[HSE06-D3(BJ)//r²SCAN+rVV10] (NH₂ + H)/AlN(101̄0) at a coverage of one NH₂ on each surface Al and one H on each surface N, reaction N-AlCl2* + NH2 → N-AlCl(NH2)* + Cl (ligand's substitution by a radical; following N-H* + AlCl3 → N-AlCl2* + HCl; the grafted Al is bonded to one N and two NH2 of the surface), 0.93 nm² cell: vacuum-referenced LUMO level of the slab after the step and desorption of any gaseous product = -1.57 eV
[HSE06-D3(BJ)//r²SCAN+rVV10] Ge(110), with one H on each top Ge atom, etch step (*Ge)(*GeH)GeCl2 → the surface without it + GeCl2(g) (GeCl2 leaving; once the site has reacted with 1 HCl), 1.36 nm² cell (remark: its k-points omit Γ, so the gap may be too wide): vacuum-referenced energy of the slab's lowest unoccupied state after reaction and desorption of any volatile product = -3.42 eV
[HSE06-D3(BJ)//r²SCAN+rVV10] α-cristobalite SiO2(101) with 4.9 single silanols per nm², reaction In-O-H* + Sn(NMe2)4 → In-O-Sn(NMe2)3* + HNMe2 (next cycle's ligand exchange; following O-H* + InMe3 → O-InMe2* + CH4 and then O-InMe2* + H2O → O-InMe(OH)* + CH4 and then O-InMe(OH)* + H2O → O-In(OH)2* + CH4; the grafted In is bonded to one O and one OH of the surface), 1.63 nm² cell (remark: the starting surface has a lower form): vacuum-referenced LUMO level of the slab after the step and desorption of any gaseous product = -1.57 eV
[HSE06-D3(BJ)//r²SCAN+rVV10] Si(100)-(2×1), with one H on each dimer atom, reaction Si-H* + InMe2(dmp) → Si-InMe(dmp)* + CH4 (ligand exchange on a hydrogen-ended surface; dmp = 3-dimethylaminopropyl), 1.18 nm² cell (remark: its k-points omit Γ, so the gap may be too wide): vacuum-referenced LUMO level of the slab after the step and desorption of any gaseous product = -2.49 eV